## unsupported (110) nanosheet comprising 6 cationic layers of t-Hf0.5Zr0.5O2 (P42/nmc), indexed on a 3.6 × 3.6 × 5.2 Å cell, Hf and Zr in alternate planes, with 2 NH3 taken up on each face per 26 Å² cell
LDA on r²SCAN+rVV10 geometries results
remark: not checked against measurements; the bare film is only metastable; it may have no barrier to the lower form; only metastable
energy change from the bare film (per NH3 taken up, negative if favorable): -1.387 eV

## Pca2_1 HfO2 (010) slab in vacuum (6 cation layers), polar axis c, with 2 HCl taken up on each face per 26 Å² cell
LDA on r²SCAN+rVV10 geometries results
remark: not checked against measurements; the bare film is only metastable
energy change from the bare film (per HCl taken up, negative if favorable): -2.198 eV

## Pca2_1 ZrO2 (101) slab in vacuum (8 cation layers), polar axis c, with 1 HF taken up on each face per 37 Å² cell
r²SCAN on r²SCAN+rVV10 geometries results
remark: not checked against measurements; includes the effect of the field from its faces' net charge; the bare film is only metastable; it may have no barrier to the lower form; only metastable
energy change from the bare film (per HF taken up, negative if favorable): -2.779 eV